When the gas-phase reaction AlH2Br → AlH + HBr is calculated with transition-state theory on CCSD(T)//PBE0-D3(BJ) (remark: not checked against measurements), the log10 of the high-pressure rate constant in s⁻¹ (200 °C) is -17.5, the log10 of the high-pressure rate constant in s⁻¹ (300 °C) is -12.0 and the log10 of the high-pressure rate constant in s⁻¹ (400 °C) is -8.2.
When the reaction [C4H9S]* + MoCl5 → Cl* + [C4H9S]MoCl4 at a full inhibitor layer of butanethiol (bound by BuSH → C4H9S* + H*; 5.1 per nm²) on pristine C54-TiSi2(001) (supercell area 1.57 nm², p_gas = 10 Pa) is calculated with transition-state theory on r2SCAN+rVV10 (remark: not checked against measurements; each molecule is taken to wait as the bound ion; other bonds change too; the slab has a lower form; with estimated vibrations), the Arrhenius activation energy of desorption of the gaseous product (400 °C) is 1.59 eV, the log10 of the prefactor of desorption of the gaseous product in s⁻¹ (400 °C) is 21.2 and the log10 of the rate constant of desorption of the gaseous product in s⁻¹ (400 °C) is 9.3.
We ran r2SCAN+rVV10 on the reaction SiMe3(NMe2) → SiMe3* + NMe2* (SiMe3(NMe2) = (dimethylamino)trimethylsilane) on aminated m-HfO2(001) slab carrying bridge-bonded NH2 (3.8 nm⁻²) and bridge-bonded OH (3.8 nm⁻²) (1.06 nm² periodic slab model) (remark: not checked against measurements; the slab has a lower form) and found that its reaction energy (from the separated reactants to the adsorbed products) is 0.06 eV.
We ran optB88-vdW//rev-vdW-DF2 on an adsorbed Cp layer on the Si-terminated Mo5Si3(110) surface (periodic surface cell of 1.01 square nanometres) (remark: not checked against measurements) and found that its mean formation energy per adsorbate (1.0 per nm², against CH4(g) and H2(g)) is 5.18 eV, its mean formation energy per adsorbate (2.0 per nm², against CH4(g) and H2(g)) is 5.20 eV, its mean formation energy per adsorbate (3.0 per nm², against CH4(g) and H2(g)) is 5.25 eV, its mean formation energy per adsorbate (4.0 per nm², against CH4(g) and H2(g)) is 5.37 eV and its mean formation energy per adsorbate (5.0 per nm², against CH4(g) and H2(g)) is 5.64 eV.